Relaxed structures from a DFT study of Cl on C's site at the C core of the basal 90° Shockley partial in SiC (P63mc)

They can include metastable forms and reference structures, such as a clean host or a free molecule. Learned potentials proposed many of the starting structures, and made any amorphous part.

The defect in the dipole's cell (C447ClSi448, charge +1), relaxed in r2SCAN with forces of up to 0.26 eV/Å left:
896
Lattice="19.5527 -20.1928 -1.5565 17.7566 20.1928 1.5522 0 0 12.3107" pbc="T T T"
Si 8.855 -2.365 -0.072
C 17.574 -17.964 -0.015
Si 19.362 -17.339 -0.01
C 19.454 -15.448 -0.01
Si 15.938 -14.791 -0.011
Si 21.241 -14.821 -0.01
C 15.971 -12.901 -0.011
C 21.285 -12.922 -0.013
Si 14.207 -12.27 -0.012
Si 19.512 -12.285 -0.012
Si 24.859 -12.315 -0.019
C 14.205 -10.396 -0.013
C 19.521 -10.395 -0.013
C 24.868 -10.405 -0.014
Si 12.43 -9.784 -0.012
Si 17.743 -9.762 -0.012
Si 23.086 -9.758 -0.013
Si 28.434 -9.765 -0.016
C 12.41 -7.908 -0.015
C 17.72 -7.87 -0.013
C 23.077 -7.849 -0.012
C 28.44 -7.836 -0.009
Si 8.888 -7.359 -0.022
Si 14.169 -7.27 -0.015
Si 19.49 -7.24 -0.013
Si 24.858 -7.201 -0.01
Si 30.231 -7.208 -0.017
C 8.888 -5.506 -0.036
C 14.122 -5.389 -0.016
C 19.436 -5.35 -0.013
C 24.829 -5.29 -0.006
C 30.256 -5.291 -0.021
Si 5.383 -4.875 0.018
Si 10.633 -4.836 -0.025
Si 15.87 -4.739 -0.014
Si 21.202 -4.707 -0.013
Si 32.074 -4.691 -0.012
Si 26.617 -4.621 0.029
C 5.465 -2.968 0.024
C 10.594 -2.971 -0.034
C 15.763 -2.847 -0.013
C 21.088 -2.812 -0.017
C 32.156 -2.785 -0.017
Si 3.768 -2.253 0.025
Si 13.974 -2.235 -0.014
Si 19.269 -2.197 -0.013
Si 24.643 -2.118 0.008
Si 30.368 -2.108 -0.03
C 13.758 -0.35 -0.008
C 19.065 -0.311 -0.011
C 36.002 -0.305 -0.006
C 26.563 -2.686 0.089
C 4.067 -0.353 0.089
Si 5.88 0.294 0.388
Si 27.171 0.537 0.367
Si 9.287 0.202 1.345
C 8.03 -3.079 1.447
Si 25.082 0.533 1.399
C 20.224 -17.981 1.531
Si 22.029 -17.357 1.538
C 22.12 -15.465 1.529
C 16.806 -15.43 1.527
Si 18.583 -14.805 1.528
Si 23.921 -14.848 1.525
C 13.328 -12.879 1.528
C 18.624 -12.911 1.527
C 23.957 -12.942 1.522
Si 16.856 -12.277 1.526
Si 22.18 -12.295 1.526
C 11.55 -10.407 1.527
C 16.86 -10.394 1.525
C 22.192 -10.397 1.526
C 27.54 -10.415 1.523
Si 9.775 -9.809 1.528
Si 15.084 -9.769 1.525
Si 20.409 -9.761 1.526
Si 25.761 -9.758 1.525
C 9.764 -7.943 1.522
C 15.061 -7.885 1.522
C 20.392 -7.863 1.526
C 25.761 -7.837 1.528
Si 11.525 -7.308 1.524
Si 16.823 -7.251 1.524
Si 22.168 -7.227 1.527
Si 27.547 -7.191 1.534
C 6.243 -5.485 1.54
C 11.495 -5.437 1.521
C 16.769 -5.365 1.524
C 22.119 -5.333 1.527
C 27.555 -5.272 1.545
Si 8.016 -4.909 1.496
Si 13.233 -4.768 1.522
Si 18.525 -4.723 1.524
Si 23.892 -4.678 1.53
Si 29.38 -4.658 1.532
C 2.873 -2.878 1.549
C 13.143 -2.877 1.524
C 18.41 -2.83 1.524
C 23.777 -2.784 1.531
C 29.451 -2.761 1.532
Si 11.365 -2.279 1.512
Si 16.606 -2.212 1.527
Si 21.942 -2.176 1.526
Si 33.106 -2.174 1.526
C 11.107 -0.395 1.546
C 1.329 -0.321 1.55
C 16.388 -0.326 1.538
C 21.7 -0.294 1.523
C 33.351 -0.281 1.498
Si 19.903 0.328 1.53
Si 35.147 0.338 1.521
Si 29.922 0.395 1.523
C 8.975 2.099 1.485
C 14.395 2.185 1.539
C 19.734 2.221 1.533
C 24.915 2.386 1.548
Si 10.766 2.761 1.523
Si 16.167 2.824 1.536
Si 21.477 2.864 1.534
Si 31.856 2.896 1.543
C 5.257 4.691 1.537
C 10.699 4.662 1.53
C 16.078 4.715 1.537
C 21.403 4.749 1.542
C 31.922 4.782 1.543
Si 7.073 5.295 1.512
Si 12.482 5.321 1.534
Si 17.848 5.355 1.538
Si 23.153 5.401 1.549
Si 28.429 5.459 1.548
C 7.084 7.218 1.527
C 12.45 7.23 1.537
C 17.804 7.251 1.541
C 23.122 7.281 1.547
C 28.429 7.325 1.543
Si 10.661 7.854 1.537
Si 16.019 7.871 1.541
Si 21.345 7.882 1.543
Si 26.654 7.915 1.549
C 10.659 9.771 1.541
C 16.008 9.766 1.543
C 21.328 9.761 1.543
C 26.645 9.778 1.542
Si 14.23 10.404 1.544
Si 19.555 10.388 1.544
Si 24.869 10.378 1.543
C 14.248 12.309 1.547
C 19.563 12.28 1.546
C 24.865 12.25 1.541
Si 16.034 12.927 1.547
Si 21.335 12.878 1.548
Si 6.354 -2.395 1.582
Si 27.658 -2.094 1.605
Si 3.122 0.302 1.584
Si 14.56 0.291 1.552
C 3.353 2.19 1.553
C 30.083 2.289 1.557
Si 5.182 2.806 1.565
Si 26.666 2.991 1.6
C 26.669 4.847 1.572
C 16.088 14.822 1.55
C 21.37 14.764 1.551
Si 17.879 15.445 1.552
C 17.994 17.343 1.558
Si 16.243 17.993 1.553
C 28.153 -0.24 1.736
C 6.712 -0.556 1.862
C 8.224 -0.545 2.624
C 8.874 -5.493 3.046
Si 8.785 -2.372 2.964
Si 24.684 -2.122 3.04
C 24.416 -0.239 2.996
C 30.815 -0.25 3.013
Si 22.562 0.358 3.041
Si 7.946 2.724 3.008
C 7.957 4.64 3.042
C 17.57 -17.964 3.065
Si 19.359 -17.339 3.069
C 19.453 -15.448 3.068
Si 15.949 -14.779 3.067
Si 21.24 -14.82 3.068
C 15.978 -12.894 3.067
C 21.284 -12.921 3.066
Si 14.209 -12.272 3.068
Si 19.511 -12.286 3.066
Si 24.858 -12.313 3.061
C 14.206 -10.398 3.065
C 19.521 -10.395 3.066
C 24.868 -10.404 3.064
Si 12.432 -9.788 3.063
Si 17.742 -9.763 3.065
Si 23.085 -9.758 3.065
Si 28.433 -9.765 3.065
C 12.414 -7.915 3.057
C 17.719 -7.871 3.063
C 23.076 -7.849 3.066
C 28.44 -7.836 3.073
Si 8.883 -7.35 3.06
Si 14.171 -7.275 3.059
Si 19.489 -7.241 3.064
Si 24.858 -7.203 3.067
Si 30.231 -7.208 3.075
C 14.126 -5.396 3.056
C 19.434 -5.352 3.064
C 24.832 -5.293 3.066
C 30.258 -5.291 3.083
Si 5.39 -4.839 3.086
Si 10.611 -4.824 3.052
Si 15.871 -4.74 3.062
Si 21.2 -4.709 3.064
Si 32.08 -4.698 3.074
Si 26.62 -4.624 3.074
C 5.462 -2.959 3.103
C 10.557 -2.928 3.054
C 15.762 -2.847 3.063
C 21.082 -2.817 3.063
C 32.176 -2.803 3.078
C 26.572 -2.691 3.076
Si 3.756 -2.259 3.097
Si 13.969 -2.24 3.067
Si 19.266 -2.199 3.063
Si 30.406 -2.112 3.069
C 3.934 -0.356 3.122
C 13.692 -0.359 3.112
C 19.052 -0.314 3.058
C 35.982 -0.303 3.071
Si 11.81 0.228 3.148
Si 0.475 0.322 3.089
Si 17.254 0.313 3.064
Si 32.555 0.362 3.051
C 6.057 2.126 3.086
C 11.672 2.126 3.083
C 17.082 2.206 3.069
C 22.362 2.245 3.075
C 32.708 2.256 3.076
C 27.529 2.378 3.146
Si 13.466 2.787 3.079
Si 18.836 2.843 3.069
Si 24.077 2.928 3.097
Si 34.48 2.873 3.076
Si 29.277 3 3.092
C 13.386 4.684 3.074
C 18.75 4.731 3.075
C 24.036 4.8 3.099
C 29.302 4.853 3.082
Si 9.767 5.279 3.066
Si 15.167 5.337 3.076
Si 20.508 5.372 3.079
Si 25.787 5.444 3.106
Si 31.071 5.439 3.082
C 9.762 7.206 3.074
C 15.127 7.24 3.078
C 20.467 7.261 3.081
C 25.773 7.311 3.092
Si 7.982 7.858 3.072
Si 13.338 7.862 3.079
Si 18.687 7.875 3.08
Si 23.997 7.899 3.086
Si 29.313 7.921 3.083
C 13.333 9.768 3.082
C 18.672 9.763 3.082
C 23.984 9.768 3.082
Si 11.553 10.418 3.081
Si 16.898 10.397 3.082
Si 22.209 10.379 3.084
C 11.566 12.341 3.084
C 16.914 12.296 3.085
C 22.209 12.259 3.085
Si 23.984 12.842 3.087
Si 18.691 12.911 3.087
Si 13.362 12.95 3.084
C 18.741 14.803 3.09
C 13.405 14.85 3.085
Si 20.521 15.415 3.096
Si 15.211 15.465 3.088
C 15.318 17.364 3.088
Si 18.892 17.973 3.098
Si 5.716 0.24 3.216
Si 27.874 0.564 3.441
Si 8.296 0.208 4.384
C 8.036 -3.016 4.547
Si 29.966 0.541 4.472
C 8.788 2.071 4.537
C 20.222 -17.98 4.609
Si 22.026 -17.355 4.611
C 22.119 -15.464 4.608
C 16.805 -15.433 4.606
Si 18.583 -14.807 4.608
Si 23.918 -14.844 4.601
C 13.325 -12.886 4.606
C 18.624 -12.912 4.606
C 23.955 -12.94 4.601
Si 16.857 -12.278 4.606
Si 22.179 -12.294 4.604
C 11.552 -10.407 4.603
C 16.86 -10.395 4.605
C 22.192 -10.397 4.604
C 27.539 -10.417 4.602
Si 9.776 -9.811 4.604
Si 15.085 -9.77 4.603
Si 20.409 -9.76 4.604
Si 25.762 -9.758 4.604
C 9.766 -7.946 4.596
C 15.061 -7.885 4.6
C 20.393 -7.861 4.603
C 25.76 -7.835 4.607
Si 11.528 -7.319 4.591
Si 16.824 -7.252 4.601
Si 22.17 -7.225 4.604
Si 27.542 -7.182 4.612
C 6.248 -5.474 4.61
C 11.503 -5.453 4.582
C 16.771 -5.368 4.6
C 22.126 -5.328 4.603
C 27.532 -5.248 4.624
Si 8.012 -4.877 4.58
Si 13.245 -4.79 4.598
Si 18.527 -4.725 4.602
Si 23.904 -4.671 4.603
Si 29.335 -4.607 4.608
C 2.862 -2.876 4.628
C 13.174 -2.909 4.601
C 18.413 -2.833 4.601
C 23.812 -2.769 4.594
C 29.334 -2.632 4.604
Si 11.404 -2.358 4.621
Si 6.351 -2.312 4.636
Si 16.615 -2.214 4.6
Si 21.954 -2.175 4.595
Si 33.116 -2.175 4.609
C 1.315 -0.32 4.634
C 16.418 -0.328 4.6
C 21.702 -0.295 4.569
C 33.351 -0.282 4.606
Si 14.611 0.292 4.606
Si 19.905 0.327 4.586
Si 35.143 0.338 4.615
Si 25.122 0.385 4.596
C 3.35 2.189 4.634
C 14.414 2.185 4.605
C 19.731 2.22 4.605
C 24.962 2.284 4.629
C 30.141 2.391 4.62
Si 10.693 2.683 4.599
Si 5.185 2.796 4.635
Si 16.177 2.827 4.607
Si 21.472 2.864 4.61
Si 31.89 2.939 4.617
C 10.66 4.617 4.608
C 5.253 4.691 4.62
C 16.082 4.717 4.612
C 21.401 4.75 4.617
C 26.667 4.834 4.648
C 31.942 4.811 4.619
Si 7.067 5.292 4.601
Si 12.461 5.297 4.611
Si 17.85 5.357 4.615
Si 23.147 5.414 4.625
Si 28.429 5.448 4.631
C 7.083 7.216 4.61
C 12.44 7.216 4.615
C 17.805 7.252 4.618
C 23.119 7.289 4.624
C 28.429 7.317 4.623
Si 10.657 7.854 4.614
Si 16.019 7.871 4.617
Si 21.343 7.885 4.621
Si 26.655 7.912 4.628
C 10.658 9.77 4.618
C 16.008 9.766 4.62
C 21.327 9.762 4.622
C 26.646 9.773 4.62
Si 14.23 10.404 4.619
Si 19.555 10.39 4.622
Si 24.87 10.375 4.622
C 24.866 12.245 4.621
C 14.247 12.311 4.622
C 19.564 12.281 4.624
Si 16.034 12.928 4.624
Si 21.337 12.885 4.625
C 16.085 14.823 4.626
C 21.373 14.768 4.63
Si 17.876 15.445 4.629
C 17.988 17.345 4.633
Si 16.236 17.993 4.629
Si 27.378 -2.066 4.671
C 6.536 -0.414 4.724
Si 3.113 0.301 4.657
Si 26.672 2.972 4.674
C 11.005 -0.53 4.816
C 26.896 -0.234 4.797
C 9.462 -0.562 5.574
Si 8.971 -2.385 6.007
C 17.575 -17.965 6.143
Si 19.363 -17.34 6.149
C 19.455 -15.449 6.147
Si 15.939 -14.792 6.144
Si 21.242 -14.822 6.148
C 15.972 -12.902 6.144
C 21.285 -12.923 6.145
Si 14.208 -12.271 6.143
Si 19.512 -12.286 6.144
Si 24.859 -12.318 6.141
C 14.207 -10.398 6.142
C 19.521 -10.396 6.143
C 24.868 -10.406 6.143
Si 12.432 -9.788 6.141
Si 17.743 -9.762 6.143
Si 23.086 -9.759 6.143
Si 28.434 -9.765 6.141
C 12.413 -7.915 6.136
C 17.72 -7.87 6.141
C 23.076 -7.849 6.144
C 28.44 -7.836 6.146
Si 8.883 -7.355 6.131
Si 14.172 -7.278 6.14
Si 19.49 -7.24 6.142
Si 24.858 -7.202 6.145
Si 30.231 -7.208 6.138
C 8.885 -5.5 6.113
C 14.131 -5.401 6.139
C 19.437 -5.351 6.141
C 24.829 -5.29 6.149
C 30.256 -5.291 6.134
Si 10.646 -4.886 6.14
Si 5.393 -4.824 6.139
Si 15.877 -4.745 6.14
Si 21.203 -4.708 6.141
Si 32.074 -4.69 6.144
C 10.65 -3.055 6.149
C 15.78 -2.854 6.141
C 21.09 -2.813 6.136
C 32.157 -2.784 6.139
Si 13.998 -2.248 6.139
Si 19.273 -2.198 6.137
Si 30.369 -2.108 6.126
C 13.813 -0.359 6.145
C 19.075 -0.313 6.135
C 24.237 -0.264 6.099
C 35.99 -0.305 6.149
C 30.637 -0.216 6.079
Si 17.27 0.313 6.138
Si 22.495 0.349 6.122
Si 32.488 0.372 6.125
C 11.709 2.125 6.125
C 17.087 2.206 6.144
C 22.352 2.244 6.146
Si 7.954 2.708 6.118
Si 13.487 2.801 6.136
Si 18.84 2.842 6.147
C 7.963 4.631 6.14
C 13.394 4.693 6.147
Si 9.767 5.28 6.144
Si 15.173 5.342 6.149
Si 26.617 -4.621 6.184
C 5.462 -2.941 6.151
C 26.563 -2.686 6.244
Si 3.758 -2.245 6.165
Si 24.643 -2.118 6.163
C 3.961 -0.347 6.199
Si 12.019 0.234 6.174
Si 0.466 0.323 6.164
Si 5.812 0.259 6.233
C 6.074 2.146 6.184
C 32.697 2.257 6.155
C 27.517 2.354 6.225
Si 24.07 2.932 6.151
Si 29.269 2.948 6.175
Si 34.477 2.869 6.158
C 18.752 4.73 6.153
C 24.033 4.802 6.157
C 29.296 4.821 6.168
Si 20.51 5.371 6.157
Si 25.787 5.441 6.18
Si 31.065 5.428 6.159
C 9.763 7.207 6.151
C 15.13 7.243 6.155
C 20.468 7.26 6.16
C 25.773 7.309 6.168
Si 7.982 7.857 6.152
Si 13.34 7.861 6.152
Si 18.688 7.876 6.157
Si 23.997 7.898 6.164
Si 29.313 7.922 6.159
C 13.335 9.766 6.156
C 18.672 9.764 6.16
C 23.984 9.765 6.161
Si 11.556 10.413 6.158
Si 16.898 10.398 6.159
Si 22.21 10.382 6.161
C 11.572 12.33 6.162
C 16.913 12.296 6.162
C 22.213 12.263 6.162
Si 13.364 12.947 6.163
Si 18.691 12.912 6.163
Si 23.987 12.853 6.16
C 13.41 14.847 6.167
C 18.739 14.804 6.167
Si 20.52 15.419 6.169
Si 15.213 15.464 6.167
C 15.324 17.363 6.169
Si 18.886 17.975 6.177
Si 27.171 0.537 6.523
Si 9.454 0.186 7.423
Si 8.026 -4.869 7.631
C 8.063 -2.997 7.567
Si 25.081 0.533 7.555
C 8.989 2.065 7.592
C 20.228 -17.982 7.692
Si 22.032 -17.361 7.696
C 22.122 -15.47 7.69
C 16.806 -15.431 7.683
Si 23.923 -14.856 7.688
Si 18.582 -14.806 7.684
C 13.328 -12.879 7.683
C 18.624 -12.911 7.683
C 23.957 -12.948 7.683
Si 16.857 -12.278 7.682
Si 22.18 -12.297 7.683
C 11.552 -10.407 7.683
C 16.86 -10.395 7.681
C 22.193 -10.398 7.682
C 27.541 -10.416 7.68
Si 9.775 -9.811 7.681
Si 15.085 -9.771 7.682
Si 20.409 -9.762 7.682
Si 25.762 -9.759 7.681
C 9.767 -7.945 7.671
C 15.061 -7.887 7.68
C 20.391 -7.863 7.682
C 25.762 -7.837 7.684
Si 11.534 -7.327 7.681
Si 16.825 -7.253 7.681
Si 22.168 -7.228 7.682
Si 27.547 -7.191 7.689
C 6.255 -5.467 7.67
C 11.515 -5.468 7.681
C 16.773 -5.368 7.68
C 22.119 -5.334 7.682
C 27.555 -5.271 7.7
Si 13.249 -4.783 7.678
Si 18.53 -4.726 7.68
Si 23.892 -4.679 7.685
Si 29.38 -4.658 7.687
C 2.864 -2.876 7.7
C 13.182 -2.894 7.682
C 18.421 -2.833 7.678
C 23.777 -2.784 7.687
C 29.451 -2.76 7.688
Si 6.359 -2.338 7.668
Si 11.419 -2.307 7.672
Si 16.624 -2.214 7.68
Si 21.942 -2.177 7.682
Si 33.106 -2.174 7.684
C 11.245 -0.414 7.699
C 1.303 -0.321 7.706
C 16.437 -0.328 7.679
C 21.7 -0.294 7.678
C 33.352 -0.281 7.657
Si 3.084 0.303 7.702
Si 14.641 0.296 7.683
Si 19.904 0.327 7.684
Si 35.148 0.337 7.682
Si 29.922 0.395 7.679
C 3.347 2.191 7.711
C 14.416 2.189 7.677
C 19.734 2.22 7.688
C 30.083 2.289 7.713
C 24.915 2.385 7.703
Si 5.177 2.82 7.692
Si 10.786 2.761 7.66
Si 16.18 2.83 7.682
Si 21.477 2.863 7.689
Si 31.856 2.896 7.699
C 5.252 4.701 7.7
C 10.7 4.66 7.679
C 16.085 4.72 7.688
C 21.403 4.748 7.697
C 26.669 4.847 7.728
C 31.922 4.782 7.698
Si 7.073 5.288 7.684
Si 12.485 5.322 7.687
Si 17.852 5.358 7.691
Si 23.153 5.401 7.705
Si 28.429 5.459 7.703
C 7.085 7.213 7.691
C 12.45 7.231 7.693
C 17.806 7.253 7.695
C 23.122 7.281 7.703
C 28.429 7.324 7.698
Si 10.66 7.854 7.691
Si 16.021 7.873 7.693
Si 21.345 7.883 7.699
Si 26.654 7.913 7.704
C 10.659 9.771 7.696
C 16.008 9.767 7.697
C 21.329 9.762 7.699
C 26.645 9.774 7.697
Si 14.23 10.404 7.696
Si 19.557 10.391 7.699
Si 24.87 10.375 7.698
C 24.867 12.244 7.695
C 14.248 12.309 7.701
C 19.566 12.283 7.701
Si 16.033 12.927 7.702
Si 21.34 12.889 7.7
C 16.085 14.822 7.705
C 21.376 14.773 7.704
Si 17.875 15.444 7.706
C 17.986 17.342 7.713
Si 16.237 17.993 7.709
Si 27.658 -2.094 7.761
C 6.548 -0.507 7.762
Si 26.665 2.991 7.755
C 28.154 -0.24 7.892
C 8.741 -0.551 8.951
Si 5.632 0.337 9.018
Si 8.853 -2.392 9.115
C 17.571 -17.964 9.222
Si 19.359 -17.338 9.227
C 19.452 -15.448 9.224
Si 15.948 -14.778 9.222
Si 21.239 -14.822 9.224
C 15.978 -12.894 9.222
C 21.283 -12.923 9.222
Si 14.209 -12.273 9.223
Si 19.511 -12.286 9.222
Si 24.862 -12.32 9.217
C 14.207 -10.399 9.222
C 19.521 -10.396 9.221
C 24.87 -10.408 9.22
Si 12.433 -9.79 9.222
Si 17.742 -9.764 9.221
Si 23.087 -9.76 9.221
Si 28.434 -9.763 9.22
C 12.417 -7.919 9.22
C 17.719 -7.872 9.22
C 23.077 -7.85 9.221
C 28.44 -7.835 9.229
Si 8.886 -7.35 9.204
Si 14.173 -7.275 9.219
Si 19.489 -7.241 9.22
Si 24.859 -7.203 9.222
Si 30.232 -7.207 9.23
C 8.884 -5.488 9.182
C 14.131 -5.395 9.219
C 19.435 -5.352 9.221
C 24.831 -5.293 9.222
C 30.258 -5.291 9.239
Si 5.381 -4.871 9.196
Si 10.636 -4.843 9.204
Si 15.878 -4.742 9.219
Si 21.2 -4.71 9.221
Si 32.081 -4.698 9.23
Si 26.62 -4.624 9.229
C 5.455 -2.979 9.198
C 10.599 -2.969 9.199
C 15.782 -2.85 9.22
C 21.083 -2.817 9.22
C 32.176 -2.803 9.235
C 26.571 -2.691 9.232
Si 3.75 -2.259 9.232
Si 14.001 -2.235 9.22
Si 19.269 -2.199 9.221
Si 24.683 -2.122 9.196
Si 30.406 -2.112 9.225
C 13.819 -0.348 9.224
C 19.058 -0.315 9.218
C 35.988 -0.303 9.235
C 24.414 -0.239 9.152
C 30.815 -0.25 9.17
Si 12.02 0.262 9.214
Si 17.264 0.314 9.224
Si 22.559 0.358 9.198
Si 32.555 0.362 9.208
C 6.083 2.128 9.23
C 11.731 2.156 9.206
C 17.083 2.208 9.224
C 22.36 2.245 9.231
C 32.708 2.256 9.232
Si 8.023 2.648 9.167
Si 13.503 2.811 9.219
Si 18.837 2.844 9.225
Si 34.48 2.873 9.233
Si 29.277 3 9.247
C 7.979 4.595 9.203
C 13.406 4.703 9.225
C 18.751 4.732 9.23
C 29.302 4.853 9.238
Si 9.779 5.28 9.219
Si 15.18 5.348 9.228
Si 20.509 5.372 9.234
Si 31.071 5.439 9.237
C 9.764 7.206 9.228
C 15.134 7.248 9.233
C 20.468 7.261 9.237
C 25.773 7.311 9.247
Si 7.984 7.857 9.229
Si 13.344 7.869 9.231
Si 18.688 7.877 9.235
Si 23.997 7.9 9.242
Si 29.313 7.921 9.238
C 13.335 9.772 9.235
C 18.672 9.764 9.237
C 23.984 9.768 9.238
Si 11.554 10.419 9.235
Si 16.898 10.398 9.237
Si 22.211 10.383 9.237
C 11.566 12.342 9.24
C 16.913 12.297 9.24
C 22.214 12.266 9.238
Si 18.691 12.912 9.24
Si 23.99 12.853 9.229
Si 13.362 12.95 9.239
C 18.74 14.804 9.244
C 13.405 14.851 9.241
Si 20.518 15.417 9.24
Si 15.211 15.465 9.244
C 15.318 17.365 9.247
C 3.925 -0.352 9.255
Si 0.483 0.322 9.255
C 27.528 2.378 9.302
Si 24.076 2.928 9.253
C 24.036 4.8 9.254
Si 25.787 5.443 9.262
Si 18.884 17.974 9.251
Si 27.874 0.564 9.596
Si 9.34 0.194 10.608
Si 29.966 0.542 10.627
C 9.765 -7.942 10.747
C 11.502 -5.445 10.748
Si 8.046 -4.916 10.73
C 8.063 -3.053 10.688
C 13.159 -2.882 10.75
Si 11.386 -2.288 10.741
C 11.184 -0.403 10.718
C 21.7 -0.294 10.729
Si 19.901 0.327 10.748
C 8.983 2.078 10.702
Si 10.786 2.764 10.742
C 20.227 -17.979 10.764
Si 22.03 -17.357 10.77
C 22.121 -15.467 10.761
C 16.804 -15.432 10.761
Si 23.923 -14.854 10.755
Si 18.581 -14.806 10.763
C 13.324 -12.886 10.762
C 18.623 -12.911 10.761
C 23.957 -12.947 10.754
Si 16.856 -12.277 10.762
Si 22.18 -12.297 10.758
C 11.551 -10.406 10.761
C 16.86 -10.394 10.761
C 22.193 -10.398 10.759
C 27.54 -10.417 10.755
Si 9.776 -9.808 10.758
Si 15.084 -9.768 10.76
Si 20.41 -9.761 10.76
Si 25.763 -9.758 10.758
C 15.061 -7.884 10.759
C 20.393 -7.861 10.759
C 25.76 -7.835 10.762
Si 11.529 -7.313 10.753
Si 16.824 -7.251 10.759
Si 22.171 -7.225 10.76
Si 27.543 -7.182 10.767
C 6.248 -5.458 10.759
C 16.771 -5.366 10.76
C 22.126 -5.328 10.76
C 27.532 -5.248 10.779
Si 13.24 -4.772 10.752
Si 18.527 -4.724 10.76
Si 23.903 -4.671 10.759
Si 29.335 -4.607 10.764
C 2.882 -2.867 10.784
C 18.414 -2.832 10.76
C 23.811 -2.769 10.75
Si 6.319 -2.72 10.756
C 29.333 -2.632 10.76
Si 16.617 -2.212 10.762
Si 21.953 -2.174 10.752
Si 33.117 -2.175 10.765
Si 27.378 -2.066 10.827
Cl 6.622 -0.454 10.777
C 1.355 -0.32 10.803
C 16.424 -0.326 10.768
C 33.352 -0.282 10.763
Si 3.167 0.303 10.83
Si 14.622 0.298 10.771
Si 35.146 0.338 10.774
Si 25.122 0.385 10.751
C 3.369 2.182 10.797
C 14.416 2.192 10.764
C 19.728 2.22 10.764
C 24.962 2.284 10.784
C 30.141 2.392 10.776
Si 5.202 2.767 10.794
Si 16.179 2.83 10.765
Si 21.47 2.864 10.767
Si 31.889 2.939 10.773
Si 26.671 2.973 10.829
C 5.267 4.666 10.78
C 10.703 4.663 10.758
C 16.086 4.72 10.768
C 21.4 4.75 10.773
C 26.666 4.834 10.804
C 31.941 4.811 10.774
Si 7.084 5.27 10.753
Si 12.489 5.325 10.764
Si 17.853 5.358 10.77
Si 23.146 5.414 10.781
Si 28.429 5.449 10.786
C 7.088 7.203 10.763
C 12.452 7.233 10.769
C 17.806 7.253 10.773
C 23.118 7.289 10.78
C 28.429 7.318 10.779
Si 10.662 7.855 10.768
Si 16.022 7.874 10.773
Si 21.343 7.886 10.776
Si 26.654 7.913 10.783
C 10.66 9.772 10.773
C 16.009 9.768 10.775
C 21.327 9.765 10.776
C 26.645 9.776 10.775
Si 14.231 10.407 10.775
Si 19.554 10.39 10.776
Si 24.87 10.379 10.775
C 14.248 12.313 10.778
C 19.563 12.281 10.779
C 24.866 12.254 10.772
Si 16.034 12.929 10.779
Si 21.335 12.88 10.777
C 16.087 14.824 10.782
C 21.368 14.764 10.779
Si 17.878 15.447 10.784
C 17.991 17.347 10.793
Si 16.238 17.993 10.788
C 26.896 -0.234 10.952
C 8.764 -0.561 12.121
C 30.636 -0.216 12.233
C 24.237 -0.263 12.254
Si 0.483 0.323 12.324
Si 11.943 0.258 12.307
Si 17.253 0.314 12.309
Si 22.495 0.349 12.278
Si 32.487 0.372 12.279
C 6.131 2.11 12.348
C 11.711 2.154 12.293
C 17.08 2.207 12.308
C 22.352 2.245 12.301
C 32.696 2.258 12.31
Si 8.034 2.68 12.271
Si 13.489 2.805 12.302
Si 18.836 2.841 12.306
Si 24.071 2.933 12.306
Si 29.269 2.948 12.33
Si 34.475 2.871 12.313
C 7.982 4.614 12.285
C 13.4 4.699 12.305
C 18.75 4.73 12.31
C 24.033 4.802 12.312
C 29.296 4.822 12.324
Si 9.782 5.286 12.298
Si 15.176 5.345 12.307
Si 20.509 5.371 12.313
Si 25.787 5.442 12.336
Si 31.064 5.428 12.315
C 9.766 7.21 12.306
C 15.133 7.245 12.31
C 20.468 7.26 12.315
C 25.773 7.31 12.324
Si 7.984 7.857 12.303
Si 13.344 7.867 12.31
Si 18.687 7.875 12.314
Si 23.997 7.899 12.319
Si 29.313 7.923 12.316
C 13.337 9.77 12.313
C 18.672 9.763 12.315
C 23.984 9.769 12.315
Si 11.556 10.414 12.314
Si 16.897 10.398 12.315
Si 22.21 10.381 12.315
C 11.572 12.331 12.318
C 16.914 12.297 12.318
C 22.212 12.265 12.317
Si 23.987 12.85 12.313
Si 13.365 12.948 12.319
Si 18.692 12.912 12.318
C 13.411 14.847 12.323
C 18.744 14.806 12.322
Si 20.525 15.417 12.324
Si 15.215 15.464 12.323
C 15.325 17.363 12.327
Si 18.896 17.976 12.335
C 27.517 2.354 12.38
